First-principles data

formula  space group  system  method  remark  result
reactant-side complex (gas-phase ligand exchange, SnCl2 + SiH2Cl2 → SnHCl + SiHCl3)  -  multiplicity: singlet  ωB97X-D3(BJ)  -  Sn-Cl distance (bond that the reaction breaks) 2.38 Å; Sn-Cl Mayer bond order (bond that the reaction breaks) 0.90; Si-H distance (bond that the reaction breaks) 1.47 Å; Si-H Mayer bond order (bond that the reaction breaks) 0.95; Sn-H distance (bond that the reaction forms) 3.69 Å; Sn-H Mayer bond order (bond that the reaction forms) 0.00
bare anatase-phase TiO2 (101) substrate  -  Ti atom (bonded to 4 Cl, and to 2 O of the surface) of intact adsorbed TiCl4, θ = 0.86 nm⁻²  HSE06 ΔSCF on r²SCAN+rVV10 geometries  its lab check passed, but had no case like this; its calibration, in a metal, may not carry over; less sure for a transition metal in a compound  core-level Ti 2p3/2 binding energy (from the vacuum level of the adsorbate-free surface, calibrated to one measured line) 463.54 eV
amorphous SiOₓ with x = 1.5 (modelled as Si44O66)  -  one HF molecule, at one cell's bottleneck, in a ring of 7 Si and 7 O atoms, centred 2.33 Å from the nearest atom of the undisturbed glass, closest contact H to O 1.53 Å  transition-state theory on r²SCAN+rVV10  not checked against measurements; the glass is a bond-switching model; may hold only below about 10^2 Pa; uncertain by an order of magnitude or more; a real film may be far more permeable  log10 of the permeability in mol/(m s Pa) (that cell's, dilute gas, 25 °C) -17.1
ordered Mg0.25Zn0.75Se  P-43m  point defect Ar(i), chemically ordered alloy, elemental reservoirs (Δμi = 0 for all species)  r²SCAN with HSE06 band edges  a lower state may be missing; not checked against measurements  formation energy with Fermi level in mid gap 3.45 eV; most stable charge with Fermi level in mid gap 0.00 e
α-AlF3  R-3c  point defect S(F)  HSE06  an unsure finite-size correction; the carriers may be the host's own; a charge may not be stable; the host's gap may be too narrow; not checked against measurements  transition level above valence band (+5/+3) 1.08 eV; transition level below conduction band (+5/+3) 9.46 eV
alpha-Al2O3  -  (Ga(Al)–N(O)) defect complex, energetically preferred configuration in each charge state  DD-r²SCAN  not checked against measurements  relaxation volume (charge -1, Fermi level at the valence band top) 5.9 Å³; relaxation volume (charge -1, Fermi level at the conduction band bottom) -2.2 Å³; slope of the formation energy with tensile biaxial strain in the (001) plane (charge -1, Fermi level at the valence band top) -259 meV/%; slope of the formation energy with tensile strain under uniaxial stress along [100] (charge -1, Fermi level at the valence band top, minimum over orientations) -99 meV/%; slope of the formation energy with tensile strain under uniaxial stress along [100] (charge -1, Fermi level at the valence band top, maximum over orientations) -82 meV/%
gas-phase oxidative addition TaHCp2 + SiH4 → TaH2(SiH3)Cp2  -  -  ωB97X-D3(BJ)  -  transition-state entropy at 298 K and 1 bar (relative to the separated reactants, triplet path, step 1 of 2) -143.2 J/(mol K); zero-point contribution to the transition-state enthalpy (relative to the separated reactants, triplet path, step 1 of 2) 4.7 kJ/mol
reaction AlH3(N(CH3)3)* → AlH2(N(CH3)3)* + H* on Al-terminated γ-TiAl(110) precovered with 7.3 Br per nm²  -  surface cell area 1.37 nm²  harmonic transition-state theory on RPBE//rev-vdW-DF2  the layer has a lower arrangement that the search missed; the surface itself rearranges; counts from the reactant's rearranged layer; the top may be too high, as its layer is in a higher form than the reactant's; may include a further rebuilding of the surface; any barrier to entering the layer is left out; may be too fast, as any rise to the separated fragments isn't counted  log10 of the reaction probability per collision from the gas (300 °C, if the layer doesn't block it) -1.7
diffusion of Ag along the Ir(111)–α-quartz SiO2(0001) coincidence boundary, SiO2 being O-terminated  -  13:4 lattice match, 13.9° rotation, strains of -0.4% and -0.4% in SiO2  r²SCAN  this method missed its lab check; an idealized interface  migration barrier of the pair of substitutional Ag and a vacancy on Ir sites (along [-101]) 2.95 eV; migration barrier of the pair of substitutional Ag and a vacancy on Ir sites (along [1-21]) 2.95 eV; migration barrier of the Ag interstitial or interstitialcy (along [-101]) 1.18 eV; migration barrier of the Ag interstitial or interstitialcy (along [1-21]) 1.18 eV
tetragonal P42/nmc Hf0.5Zr0.5O2 with Sn substituting 6.25% of the cations  -  Hf15Zr15Sn2O64 SQS supercell, one configuration, matched to the polar phase's (111) plane at -2% biaxial strain, own lowest-energy orientation  r²SCAN+rVV10  this method missed its lab check; the tetragonal cell is distorted, and is tetragonal only on average  mean static permittivity (at fixed strain) 31.5; static permittivity normal to the film (at fixed strain, with its fourfold axis at about 55° to the film's normal) 34.3; lowest principal static permittivity (at fixed strain) 16.5; middle principal static permittivity (at fixed strain) 34.4; highest principal static permittivity (at fixed strain) 43.7
reaction Ir(MeCp)(cod)* → Ir(cyclo[CCH2CH2CHCHCH2CH2CH])(MeCp)* + H* on Ir(211) precovered with 1.1 (MeCp) per nm²  -  1.82 nm² cell, cod: 1,5-cyclooctadiene  harmonic transition-state theory on rev-vdW-DF2  this method missed its lab check on clean surfaces' barriers; an adsorbate's ring lies on the surface, and has nearly left its metal; may be too fast, as any rise to the separated fragments isn't counted  log10 of the forward rate constant in s⁻¹ (200 °C) 12.4; log10 of the forward rate constant in s⁻¹ (300 °C) 12.4; log10 of the forward rate constant in s⁻¹ (400 °C) 12.5
ordered Hf0.5Zr0.5O2  Pc  (La(Zr)–N(O)) defect complex, polar orthorhombic phase, Hf and Zr in alternate (001) planes, charge +1, spin 1/2, on the O site with 2 Hf and 2 Zr at a mean 2.19 Å, about C1 symmetry, nucleus: Zr with 6 O at 1.97 to 2.25 Å and 1 N at 2.17 Å, 2.17 Å from the atom with the most spin  r²SCAN on HSE06 geometries  the isotropic part lacks core polarization; in a test radical the isotropic part was over 25% off the all-electron value  axial ⁹¹Zr hyperfine coupling b (A∥ = a + 2b) 0.37 MHz
HfF4(100) with one added HfF4 unit  -  reaction Hf* + 4 F* + 4 SiI4(g) → HfI4(g) + 4 SiFI3(g) at the added Hf atom (originally bonded to 6 F), 1.52 nm² cell  RPBE//r²SCAN+rVV10  r2SCAN+rVV10 missed its lab check on which materials etch  overall reaction energy per atom removed -0.57 eV
amorphous InGaZnO4 (cooled at 3 K/ps)  -  O atom (bonded to 3 In and 1 Zn at 1.96 to 2.50 Å), defect-free, quenched sample 6  HSE06 on r²SCAN geometries  such values missed their lab check; a learned potential made the glass  quadrupole coupling C_Q of ¹⁷O -2.82 MHz
amorphous gallium-zinc oxide (1:5 Ga:Zn)  -  Zn atom (bonded to 4 O; 3.93 Å from the defect) at interstitial H (charge -1; as a hydroxyl; nearest metals Zn at 2.4 Å, Zn at 2.5 Å, Zn at 2.5 Å, Zn at 2.6 Å and Ga at 2.8 Å)  HSE06 on r²SCAN geometries  such values missed their lab check; a learned potential made the glass; metals trap two of the electrons, and in HSE06 such forms are almost never as stable as charge +1; includes a lasting rearrangement of the glass  quadrupole coupling C_Q of ⁶⁷Zn -14.2 MHz
hydroxylated monoclinic ZrO2(001) with 7.5 bridging OH per nm² and atomic N adsorbed  -  θ = 0.93 nm⁻²  r²SCAN+rVV10  a bond of the surface opens  deformation energy of the surface 3.56 eV; interaction energy of the deformed adsorbate and surface -5.20 eV; nonlocal dispersion term of the adsorption energy -0.10 eV; zero-point energy change on adsorption 0.11 eV; highest harmonic wavenumber of the adsorbate 1231 cm-1
AlOF in the amorphous phase  -  ligand transfer F* + NbCl5 → Cl* + NbFCl4, which hands Cl to a top Al atom (originally bonded to 4 F and 2 O), 1.39 nm² surface cell  rev-vdW-DF2//r²SCAN+rVV10  r2SCAN+rVV10 missed its lab check on barriers; a higher saddle may lie on the way; a lower path may exist; one site of one small amorphous model; the barrier may be largely the molecule's release from another site; the starting site has a lower form  activation barrier (from the adsorbed state) 1.33 eV; transition-state energy (relative to the separated reactants) -0.07 eV; reverse barrier (from the adsorbed products) -0.02 eV; overall barrier (largest rise from any state to a later one, desorption included) 1.51 eV
rutile GeO2  P4_2/mnm  (As(Ge)–N(O)) defect complex, charge +1, spin 1/2, about Cs symmetry, nucleus: Ge with 5 O at 1.85 to 1.94 Å and 1 N at 1.93 Å, 1.93 Å from the atom with the most spin  HSE06  -  quadrupole coupling eQVzz/h of ⁷³Ge 31.4 MHz; field-gradient asymmetry η 0.13; net spin on the atom (in its Voronoi cell) -0.007 electrons; net s spin on the atom (in its PAW sphere) -0.005 electrons; net p spin on the atom (in its PAW sphere) -0.009 electrons; net d spin on the atom (in its PAW sphere) 0.001 electrons
tetragonal PbTiO3  P4mm  point defect Bi(Ti)  r²SCAN with HSE06 band edges  a further charge may be stable; this method missed its lab check  highest stable charge 1 e; lowest stable charge -1 e
Os  P63/mmc  N trapped at a vacancy, N next to 3 Os  r²SCAN  -  vibrational energy ħω of N in the fixed host (lowest of three modes) 63 meV; vibrational energy ħω of N in the fixed host (middle of three modes) 63 meV; vibrational energy ħω of N in the fixed host (highest of three modes) 67 meV
β-Si3N4  -  (Si(N)–Ti(Si)) defect complex, charge +2, Cs symmetry, local vibrational mode: the 2nd highest of 2, mostly of atoms other than the defect's Si, in a phonon gap  r²SCAN  its lab check passed, but had no case like this; the ground state's spin is unsure; may lie within the host's longitudinal optical band  isotope shift of the harmonic wavenumber (¹⁵N in place of ¹⁴N at an N 1.94 Å from the defect's Si) -15.7 cm-1
ceria (CeO2)  -  point defect Co(i)  DD-RSH-CAM  a lower state may be missing; a further charge may be stable; this method missed its lab check  highest stable charge 5 e; lowest stable charge 0.00 e
AlN, layered hexagonal, buckling suppressed by constraint, Zr dopant on 6.25% and compensating V_cation on 2.08% of cation sites  -  Al44Zr3N48 SQS supercell, one configuration, coherent with wurtzite (0001) at -1% biaxial strain  PBEsol  not checked against measurements  lattice constant a 3.126 Å; lattice constant c 4.492 Å
amorphous oxide with a metal composition of In:Ga:Zn = 1:3:6  -  O atom (bonded to 2 Ga and 1 Zn at 1.82 to 1.98 Å), pristine, quenched model 8  HSE06 on r²SCAN geometries  such values missed their lab check; a learned potential made the glass  quadrupole coupling C_Q of ¹⁷O 5.75 MHz